First-principles data

## NiAs-type ScTe, scandium-site manganese, substitution level 1/18
DFT-PBEsol results
remark: doubtful
substitution energy: 2.29 eV

## Sc9ZrAl2 in P4/mmm, aluminum-site indium, substitution level 1/4
DFT-HSE06 results
substitution energy: -0.32 eV

## Sn4PtS8Se2 in Cm, selenium-site phosphorus (site 2 of 2), substitution level 1/4
r2SCAN+D3(BJ) results
lattice constant a: 22.22 Å
lattice constant b: 3.685 Å
lattice constant c: 8.627 Å
mean distance from the doped site to its 3 nearest neighbours: 2.578 Å
change in volume per atom: -2.016 %

## RhCo3 (311) surface in Pm-3m, t_film = 4.3 Å
PBEsol+SOC results
magnetic moment: 1.61 μB/atom

## cubic InAs in F-43m, indium-site niobium, with 25% niobium
DFT-r2SCAN results
net spin moment of the cell: 1.938 μB
largest spin moment on one atom: 1.283 μB

## TaNb11, (001) thin film, ≈15 Å thick, Nb → Cr substitution at the outermost Nb sites
HSEsol results
density of states within about 0.2 eV of the Fermi level: 0.874 states/eV per atom
spin polarisation near the Fermi level: 6.31 %
largest spin moment on one atom: 3.441 μB

## Au2In in I4/mcm
r2SCAN+D3(BJ)-ATM results
formation energy: -0.16 eV/atom

## Mo3S2Se3Te in Cm, ultrathin sheet, layer number N = 1
r2SCAN+D3(BJ) results
mean distance to the nearest neighbour: 2.479 Å
height between the outermost atoms: 3.632 Å
lattice constant a: 3.297 Å
lattice constant b: 17.08 Å

## CdZnS2 in Cm, (010) surface, 5.9 Å film
HISS results
calculated smallest direct gap: 3.490 eV

## Pd5Se8 in I-4m2
DFT (LDA) results
density of states within about 0.4 eV of the Fermi level: 0.476 states/eV per atom

## Ag3AsS4 in Pmn21, (100) surface, 15.5 Å film
HISS results
calculated smallest direct gap: 2.686 eV

## Pt4Ag (110) surface in I4/m, t_film = 13.3 Å
DFT-PBEsol results
work function: 5.39 eV

## Mg2Ir2Si (100) surface in P4/mbm, t_film = 9.1 Å
DFT-HSE06 results
remark: doubtful
density of states within about 0.2 eV of the Fermi level: 0.379 states/eV per atom

## ε-InSe
vdW-DF2 results
calculated gap between filled and empty levels: 0.059 eV

## ordered CoAl0.75Ga1.25 in P-43m
PET-OMat-S (machine-learned potential) results
formation energy: -0.22 eV/atom

## RhSbO4 (010) surface in P21/c, t_film = 6.9 Å
DFT-PBEsol results
ionization potential: 6.31 eV